Computed values

* one cobalt adatom on a 1×1 commensurate nickel overlayer two atomic layers thick on Cu(100): GGA-PBEsol (remark: the added element's arrangement is assumed) ΔEex (exchange with a surface atom) -0.117 eV
* bare W(110), ordered monolayer of the carboxylic acid C7H5F9O2 (R-COOH → RCOO* + ½ H2, R = 1H,1H,2H,2H-perfluorohexyl), 3.54 molecules per nm², 1 per cell: rev-vdW-DF2 (remark: this kind of calculation missed its lab check; such tilts were far too large; a carboxylate has bent over, and binds through its carbon too) tail-group tilt (from surface normal) 40 degrees
* HZO (Pc, no. 7), Ti-C pair (Ti_Hf–C_O), polar orthorhombic phase, Hf and Zr in alternate (001) planes, charge -1, spin 1/2, on the O site with 2 Hf and 1 Zr at a mean 2.11 Å, about C1 symmetry, nucleus: Zr with 6 O at 2.03 to 2.32 Å and 1 C at 2.27 Å, 2.27 Å from the atom with the most spin: HSE06 (remark: not checked against measurements; this charge is never the stable one) e²qQ/h (⁹¹Zr) 18.1 MHz, quadrupole asymmetry parameter 0.76
* gaseous InMeF, name: fluoro(methyl)indium: binary-encounter-Bethe (BEB) theory on Hartree-Fock orbitals with an ωB97M-V threshold (remark: this method missed its lab check) maximum total ionisation cross section by electron impact 7.78 Å²
* a-InGaZnO (In:Ga:Zn = 2:1:3), Ga atom (neighbours O at 1.80, 1.87 and 1.88 Å; H at 1.61 Å; nearest metal Zn at 2.88 Å; 1.61 Å from the defect) at interstitial H (charge -1; as H on metal; nearest metals Ga at 1.6 Å, In at 2.1 Å, In at 2.9 Å, Zn at 3.4 Å and Ga at 3.7 Å): r²SCAN (remark: not checked against measurements; a learned potential made the glass; usually not the lowest form at this charge; includes a lasting rearrangement of the glass; without the cell's charged background, about 0.2 eV higher per unit of positive charge; with the core hole its sign may differ) initial-state Ga 1s core-level shift (CLS) from the mean Ga binding energy in the defect-free film 0.49 eV, ΔEB(Ga 1s, initial state) with respect to the same site in the defect-free cell 0.45 eV
* CoH(PF3)3 + NH3 → CoH2(NH2)(PF3)3 (gas phase, oxidative addition): transition-state theory with Eckart tunneling on ωB97M-V//ωB97X-D3(BJ) (remark: this method missed its lab check on rates; a lower saddle may exist; needs a change of spin, so may be far slower; may be far slower at low pressure; the pair may be trapped as a complex; a path in another spin may be far faster) log10 of the rate constant in cm³ molecule⁻¹ s⁻¹ (100 °C, quintet path, high-pressure limit) -61.3, log10 of the rate constant in cm³ molecule⁻¹ s⁻¹ (200 °C, quintet path, high-pressure limit) -50.9, log10 of the rate constant in cm³ molecule⁻¹ s⁻¹ (300 °C, quintet path, high-pressure limit) -44.1, log10 of the rate constant in cm³ molecule⁻¹ s⁻¹ (400 °C, quintet path, high-pressure limit) -39.3
* cubic Y2O3 (Ia-3), Ca on Y's site next to N on O's site, charge +2, spin 1, on the Y site with 6 O at a mean 2.28 Å, about C1 symmetry, nucleus: O with 4 Y at 2.28 to 2.31 Å, 2.89 Å from the atom with the most spin: PBEsol on HSE06 geometries Fermi contact hyperfine coupling a_iso of ¹⁷O -2.09 MHz, uniaxial hyperfine constant b of the oxygen-17 nucleus (A∥ = a + 2b) -2.94 MHz, CQ(¹⁷O) 1.01 MHz, Voronoi atomic spin population ρ 0.035 electrons
* a Ge vacancy near the interface of SiO2 on Si0.5Ge0.5(001) strained to Si, 3.3 Å into the Si0.5Ge0.5 from interface 2, at a site bonded to 2 Ge + 2 Si: r²SCAN (remark: one site in one model; a nearby site is lower; a lower state of another sort isn't counted; includes a wider rearrangement of the stack; its rebonding leaves an atom further out short of a bond; not converged with the cell's size; the same calculation in HSE06 missed its lab check) Hubbard U of the defect level, U_eff, with q = -1 as the middle charge state 1.22 eV
* m-zirconium dioxide, Sr-Cl pair (Sr_Zr–Cl_O), charge-state-specific ground-state geometry: HSE06 (remark: not checked against measurements) algebraically smallest eigenvalue of Pij, the elastic dipole tensor, in the -1 charge state with EF at the valence-band edge (positive if the crystal expands) 9.8 eV, middle of the three eigenvalues of the elastic dipole P, charge state q = -1, Fermi level pinned at the VBM, P > 0 for expansion 24.1 eV, largest principal value of the elastic dipole tensor in charge state -1 with the Fermi level at the VBM (positive for lattice expansion) 39.2 eV
* interstitial H near the Si3N4/GaN interfaces on both polar faces, 2.7 Å from interface 1 into the amorphous Si3N4 layer, Ga-polar GaN(0001) in contact with a-Si3N4, +2 charge state bonded to 1 N, -1 charge state bonded to 1 Si: r²SCAN (remark: one site in one model; shallow levels aren't counted; the defect moves or rebonds away from this site; its depth differs with its charge) equilibrium charge state with EF = E_VBM of GaN 1 e, charge state with the lowest formation energy for EF at the CBM of GaN -1 e
* amorphous In-Ga-O with In:Ga = 1:1, O atom (bonded to 3 In and 1 Ga; 3.14 Å from the defect) at an O vacancy with one H 2.5 Å away (charge -1; as H on metal; the missing O was bonded to 3 In; the metals nearest to the vacant site are In at 1.6 Å, In at 1.9 Å, In at 2.2 Å, Ga at 3.2 Å and In at 3.5 Å): LAK on r²SCAN geometries (remark: such values missed their lab check; a learned potential made the glass; metals trap two of the electrons, and in HSE06 such forms are almost never as stable as charge +1) C_Q(¹⁷O) 3.07 MHz
* w-Zn0.67Mg0.33O with 4.17% Ga and 2.08% compensating vacancies on the cation sublattice, stress-free, Zn29Mg16Ga2O48 SQS supercell, one configuration: r²SCAN+rVV10 O effective coordination number 3.9, mean bond length at O sites 1.960 angstrom
* amorphous Ga-Zn-O with Ga:Zn = 1:2, Zn atom (bonded to 4 O; 3.61 Å from the defect) at interstitial H (charge -1; as a hydroxyl; nearest metals Ga at 2.3 Å, Ga at 2.5 Å, Ga at 2.5 Å, Zn at 3.0 Å and Zn at 3.5 Å): HSE06 on r²SCAN geometries (remark: such values missed their lab check; a learned potential made the glass; metals trap two of the electrons, and in HSE06 such forms are almost never as stable as charge +1) C_Q(⁶⁷Zn) -14.1 MHz
* attack of aqueous HF2⁻ on the SiGe cluster model SiF3-Si(SiH3)(GeH3)2 with cleavage of the Si–Si bond, 3 additional explicit water molecules, 1 M etchant, associative mechanism: PBE0-D3(BJ)/SMD//B3LYP-D4 (remark: this method missed its lab check; a lower path may exist) activation free energy at 25 °C (largest rise from the reactants or any earlier minimum) 40.0 kJ mol⁻¹, log10 k (Eyring, per bond, k in s⁻¹, 25 °C, 1 M etchant) 5.8
* the reaction CH3CH2I* → C2H5* + I* on Rh(111) precovered with 1.9 (MeCp) per nm², 1.57 nm² cell: optB88-vdW//rev-vdW-DF2 (remark: the same calculation in rev-vdW-DF2 missed its lab check on clean surfaces' barriers; the clean surface's cell may differ in width) ΔΔE_TS (covered − clean, each vs. gas phase) 0.09 eV
* hydroxylated (010) surface of β-Ga2O3 with terminal and bridging OH densities of 5.8 and 5.8 nm⁻², respectively, reaction OH* + MeOH → OMe* + H2O (surface group's replacement), 1.37 nm² surface cell: transition-state theory on ωB97M-V//r²SCAN+rVV10 (remark: not checked against measurements; the barrier may be largely the molecule's release from another site; the products lie above the transition state) log10 of the gas-surface reaction rate in s⁻¹ per free site at a reactant gas pressure of 1 Torr and 200 °C 3.4, log10 of the gas-surface reaction rate in s⁻¹ per free site at a reactant gas pressure of 1 Torr and 300 °C 3.0, log10 of the gas-surface reaction rate in s⁻¹ per free site at a reactant gas pressure of 1 Torr and 400 °C 2.7, log10(k/s⁻¹) from the adsorbed state at 100 °C 3.1, log10(k/s⁻¹) from the adsorbed state at 200 °C 5.1, log10(k/s⁻¹) from the adsorbed state at 300 °C 6.4